First-principles data

* BaGa2As2 (P21/c): DD-r2SCANH with spin-orbit coupling Eg^dir − Eg (DD-r2SCANH) 0.14 eV
* Ba4CaZnSi8B4O28 (Cm): PBE0 calculated Eg 7.2 eV
* ScGaO3 (scandium gallium oxide) (No. 185): HSE06 calculated Eg 5.0 eV
* Ca3AsN (No. 62): HSE06 calculated Eg 1.7 eV
* Na2NiH4 (sodium nickel hydride) (No. 139): PBEsol cell volume per atom 10 Å^3/atom
* AgCdGaTe3 (silver cadmium gallium telluride) (No. 122), neutral cadmium vacancy (V_Cd), in the cadmium-rich limit: r2SCAN+rVV10 energy of formation 1.9 eV
* LiPrP (lithium praseodymium phosphide) (No. 194): r2SCAN+rVV10 ΔHf -1.2 eV atom⁻¹
* zinc-blende InP (No. 216), sodium on the indium site (Na_In): r2SCAN+rVV10, against HSE06's band edges defect-related photoluminescence (PL) peak energy 0.38 eV, classical energy barrier to non-radiative capture at the defect 0.12 eV
* intermetallic KAg (No. 166): the RPA on formation and cohesion (on r2SCAN's orbitals) formation energy in the random phase approximation 0.09 eV atom⁻¹
* CeThCN (No. 123): r2SCAN bulk modulus B 129 GPa
* SrCuTeF (No. 129): r2SCAN+rVV10 crystallographic density Dx 6.08 g/cm^3, energy above the lowest-energy combination of other phases 4 meV/atom, atomisation energy per atom 4.48 eV atom⁻¹
* Pt3Au (R-3m): r2SCAN ΔHf 0.0 eV atom⁻¹